ωB97M(2)//PBE0-D3(BJ) gives the gas-phase reaction TeMe(SiMe3) → TeMe + SiMe3 (remark: spin-orbit coupling is treated only roughly) a bond dissociation enthalpy at 298 K of 282.9 kJ/mol.
r²SCAN on HSE06 geometries gives Sn on Si's site in alpha-quartz SiO2 (space group P3221) (charge -1, spin 1/2, about C1 symmetry, nucleus: O with 1 Si at 1.59 Å and 1 Sn at 2.03 Å, 2.03 Å from the atom with the most spin) (remark: a lower, rearranged state exists) a quadrupole coupling eQVzz/h of ¹⁷O of 3.40 MHz and a net spin on the atom (in its Voronoi cell) of 0.179 electrons.